First-principles data

Formula  System  Functional  Remark  log10 of the uptake rate ratio of W(110) to SiO2 at 250 °C  log10 of the uptake rate ratio of W(110) to SiO2 at 350 °C
bare W(110) surface relative to amorphous SiO2 with 4.1 OH nm⁻²  initial uptake of (2,4-dimethylpentadienyl)(ethylcyclopentadienyl)ruthenium with no inhibitor, precursor partial pressure 10 Pa  transition-state theory on rev-vdW-DF2//r2SCAN+rVV10 (no better than guessing on published processes)  this method missed its lab check on sticking probabilities; first steps on ideal surfaces, not a film's selectivity; one patch of a glass that a learned potential made; the slab has a lower form; this approach missed its lab check on selectivity; uptake on SiO2 is rough; uptake on W(110) may be too high  8.1  6.6